r²SCAN run on amorphous In-Ga oxide (In:Ga = 2:1), O atom (bonded to 2 In and 1 Ga at 1.82 to 2.22 Å), defect-free, quenched sample 4 (remark: such values missed their lab check; a learned potential made the glass; the sign means little, as η is near 1) finished: quadrupole coupling C_Q of ¹⁷O = -6.05 MHz, field-gradient asymmetry η = 0.92
r²SCAN+rVV10 run on pristine Al(111) slab, band of the C-H stretch of CH bonded to two C and Ru (5 modes per cell) at the reacting site after the step RuCp2 → Ru(C5H5)* + C5H5*, in-plane cell area of 1.1 nm² (remark: not checked against measurements; the product may have lower forms) finished: infrared intensity (per cell, field normal to the surface) = 2.9 km/mol